| Formula | System | Method | Smallest Al-Ni interatomic spacing involving the antisite atom [Å] | Nearest-neighbour Al-Al distance of the antisite atom [Å] | Atomic volume of the Al antisite from Voronoi tessellation [Å3] |
|---|---|---|---|---|---|
| Al at a Ni site of the [-111] Σ7 (321) symmetric tilt grain boundary in NiAl with the CsCl structure | most stable site, one antisite atom per 0.92 nm² | r²SCAN | 2.46 | 2.51 | 14.2 |